Simulation summary

We ran HSE06+BSE on ScK₃Cl₆ (R3̄) (+1.6% uniaxial strain along [0001]) and found that its electron–hole binding energy of the lowest direct excitonic state is 2.358 eV, its lowest bright exciton energy is 3.939 eV and its index of refraction at 589 nm (excitons included) is 1.754.

When Ba3As2O8 (R-3m) (on the lattice of Ba3V2O8) is calculated with HSE06+BSE, the electron–hole binding energy of the lowest direct excitonic state is 1.084 eV and the index of refraction at 589 nm (excitons included) is 1.907.